Calculated properties

tetragonal ordered Zr<sub>0.5</sub>Hf<sub>1.5</sub>Ta (No. 123)
functional: SevenNet-0 (machine-learned potential)
V/N: 21.0 Å³/atom

tetragonal Ag1 Cd1 Cu1 S4 Sn1 (No. 82)
functional: GAM
V/N: 24.5 Å³/atom

rhombohedral ordered Ge<sub>0.7</sub>Si<sub>0.3</sub> (No. 160), +0.8% biaxial strain in the (11-20) plane
functional: HSEsol
V/N: 21.8 Å³/atom

orthorhombic Ge2 Pb1 Sn1 (No. 26)
functional: PET-OMat-S (machine-learned potential)
V/N: 31.7 Å³/atom

orthorhombic Al1 As1 Ga3 P3 (No. 38)
functional: r2SCAN+SOC
V/N: 20.9 Å³/atom

tetragonal Sn1 Ti3 Zn2 (No. 123)
functional: r²SCAN
V/N: 16.6 Å³/atom

tetragonal Mg2 O3 Zn1 (No. 139), -2.4% uniaxial strain along [110]
functional: AM05
V/N: 9.5 Å³/atom

tetragonal ordered Hf<sub>1.5</sub>Ti<sub>0.5</sub>Pd (No. 99), -1.6% biaxial strain in the (001) plane
functional: TM
V/N: 18.1 Å³/atom